According to r2SCAN, CeCrCoB6 [Imm2] (remark: the magnetic order is undecided) has a max. atomic moment of 0.40 Bohr magnetons, a μ_0M of 0.00 T, an unsigned degree of spin polarisation at E_F of 0.00 % and a magnetic energy difference ΔE = E_other − E_FM (lowest-energy other order) of -1.6 meV per magnetic atom.

According to r2SCAN+rVV10, YCrNbO7 [P-1] has a mean atomic volume of 14 Å^3/atom.

According to HSE06, Mn7Fe16O32 [P-1] (remark: the magnetic order is undecided) has a net spin moment of 0.5 Bohr magnetons per atom.

At the r2SCAN level, LuGaHfO5 [P2/m] shows a mean atomic volume of 13 Å^3/atom.